Computed values

According to rev-vdW-DF2, the band of the Si-O stretch of O bonded to Mo and Si (mixed with the symmetric Mo-O stretch of O bonded to Mo and Si; one mode per cell) at the reacting site after the step O-H* + O-MoCl4* → (O)2MoCl3* + HCl (earlier: MoCl5 binds at O-H and loses Cl as HCl) on amorphous SiO₂ with 4.1 OH/nm² (in-plane cell area of 1.5 nm²) (remark: one small patch, and a learned potential made the glass; the product may have lower forms) has a mean length of the stretching bonds of 1.639 Å. At the DFT-PBEsol level, the band of the antisymmetric N-H stretch of weakly hydrogen-bonded NH2 bonded to Si (one mode per cell) at the reacting site after the step N-H* + SiMe3(NMe2) → N-SiMe3* + HNMe2 on Si(100)-(2×1) surface made up of H–Si–Si–NH₂ dimers with all NH₂ groups on one side of the row (in-plane cell area of 1.2 nm²) (remark: the product may have lower forms) shows a mean length of the stretching bonds of 1.024 Å.